Task: estimate the DFT-PBEsol result for the (11-20) facet of Y4SeS2 (No. 166) (thickness t = 3.8 Å).
Answer: calculated band gap E_g 0.00 eV

Q: What does DFT-HSE06 give for the (11-20) facet of Cd2Mg2KAs3 (No. 166) (thickness t = 11.0 Å)?
A: The calculated band gap E_g is 1.26 eV.